Simulation summary

Dy3Cu3Sb4 [I-43d, No. 220] | r2SCAN, Reuss's bound at 300 K | BR (300 K, r2SCAN): 80.1 GPa
ordered Mg0.5Zn0.5O [Cmmm, No. 65] | DFT-r2SCAN | magnetic moment per atom: 0.0 μB per atom
Y4CoN5 [Immm] | DFT-r2SCAN | volume per atom: 13 Å³/atom
K3C4S [P-3m1] | r2SCAN+rVV10 | volume per atom: 25 Å³/atom
KMn2FeO6 [P-31m, No. 162], temperature: 300 | Boltzmann equation in r2SCAN+U (remark: without scattering by spins) | r2SCAN+U BTE lattice thermal conductivity κ_lat at 300 K, averaged over x, y and z: 6.67 W m-1 K-1 | lattice thermal conductivity κl along the lowest-conductivity direction, calculated with r²SCAN+U at 300 K: 1.27 W m-1 K-1 | κL,max/κL,min (r2SCAN+U, 300 K): 7.4
LaRu2RhB2 [Cccm, No. 66] | DFT-r2SCAN | volume per atom: 14 Å³/atom
Y3Ta3OsIr4PtSb6 [Pmm2], gap: G0W0, wavelength: 365, period: 100, width: 30, height: 150 | Meep, on r2SCAN with the gap of G₀W₀@r2SCAN | wire-grid polarisation extinction ratio for 365 nm light: 47.6 dB | wire-grid polarizer transmittance at 365 nm: 61 %
V13O16 [Fmm2, No. 42] | SCAN | calculated Eg: 0.0 eV
Zn3V2O8 [Cmce, No. 64], temperature: 300 | Boltzmann equation in the hybrid HSE06 | HSE06-BTE ⟨κl⟩ at 300 K: 2.52 W m-1 K-1 | κL along the lowest-κ direction at 300 K (HSE06, BTE): 2.11 W m-1 K-1 | κL anisotropy (max/min) at 300 K from the HSE06 phonon BTE: 1.41 | avg. phonon linewidth/frequency (300 K, BTE, HSE06): 5.07 % | off-diagonal share of the lattice thermal conductivity at 300 K in an HSE06 BTE calculation: 23.45 %
NaPbAt3 [Imm2] | r2SCAN+rVV10 | magnetic moment per atom: 0.0 μB per atom
TiNb2 [P-3m1, No. 164] | isotropic Eliashberg theory in PBEsol | isotropic Migdal–Eliashberg critical temperature: 15.4 K; vs lab value: TiNb2 (Im-3m): superconducting temperature 9.3 K
MgHf3CN3 [Pm-3m, No. 221] | DFT-r2SCAN | formation energy per atom: -1.6 eV per atom
Ni4SiB [Pnma, No. 62], (210) slab, nonmagnetic calculation | DFT-r2SCAN | γ_surf: 2.1 J m-2
scheelite-type LiBiF4 | DFT-HSE06 | calculated minimum vertical gap between the valence and conduction bands: 6.53 eV
Mg3SbAs [P3m1, No. 156] | r2SCAN+rVV10 | G: 15 GPa | Young's modulus of elasticity: 42 GPa
AgZn2GaTe4 [I-42m, No. 121], (102) slab | r2SCAN+rVV10 | γ_surf: 0.4 J m-2
ScNb3O6 [P6322, No. 182] | DFT-r2SCAN | optical permittivity ε_opt: 9.30 | lowest optical phonon frequency at Γ: 85 1/cm | highest Γ-point phonon frequency including LO–TO splitting: 718 1/cm
Sc4N3 [C2/c] | DFT-r2SCAN | density ρ: 3.98 g cm⁻³ | formation energy ΔEcp relative to the most competing phases: 16 meV per atom | crystal binding energy relative to isolated atoms: 6.22 eV per atom | DOS at EF: 0.36 per eV per atom
Lu3HfN4 [Pm-3m, No. 221] | G₀W₀@r2SCAN (remark: a lower bound) | G0W0 hole lifetime at 2 eV: 32.9 fs | hole λ_inel (2 eV, G₀W₀): 14.5 nm
NaBiTeSe [R3m], temperature: 900, bands: hse06, carriers: holes, doping: 19 | AMSET without the carriers' screening of phonons (r2SCAN's bands fitted to HSE06's, with spin-orbit coupling) | μh (AMSET, 900 K): 2 cm² V⁻¹ s⁻¹ | μh (AMSET, 900 K, second-best axis): 3 cm² V⁻¹ s⁻¹ | Fröhlich scattering fraction for holes in the impurity-free crystal at 900 K: 94 % | intrinsic hole–polar-phonon scattering rate at 900 K: 561.5 per ps | μh (p = 10¹⁹ cm⁻³, 900 K, AMSET): 2 cm² V⁻¹ s⁻¹ | p-type conductivity at p = 10¹⁹ cm⁻³ and 900 K (AMSET): 3 S/cm
CuAu-ordered Ga0.5Al0.5N, temperature: 300 | DFT-r2SCAN | lattice thermal conductivity along the c axis at 300 K (BTE, r2SCAN): 118.65 W m-1 K-1
AlTeBr [Pbca, No. 61], (001) slab | r2SCAN+rVV10 | ionization potential: 7.0 eV
Nb2O3F3 [F-43m] | DFT-r2SCAN | density ρ: 3.12 g cm⁻³ | formation energy ΔEcp relative to the most competing phases: 105 meV per atom | crystal binding energy relative to isolated atoms: 6.04 eV per atom | DOS at EF: 0.11 per eV per atom
AlVO4 [Cmcm] | DFT-HSE06 | calculated minimum vertical gap between the valence and conduction bands: 4.74 eV